Calculated properties

Crystal, Space group, System, Method, Remark, Bader charge [e], Closest Pb-Te contact [Å]
lead monotelluride, "Fm-3m, #225", "(1 1 1) face, outermost Pb atom of a stepped slab, thickness 18.9 Å, in-plane cell 4.62 Å × 8.00 Å", r²SCAN, may depend on the slab's thickness, 0.62, 2.956